compound & symmetry & case & experiment & functional & remark & resistivity at 300 K [μΩ cm] \\
\hline
fcc Ir & Fm-3m & +2.4% uniaxial strain along [001] & unstrained Ir (ccp, Fm-3m): resistivity = 4.71 μΩ cm (273 K) & r2SCAN & - & 5 \\
hcp tin & - & - & Sn (body-centred tetragonal, I41/amd): resistivity = 11.4 μΩ cm & PBEsol & doubtful & 15 \\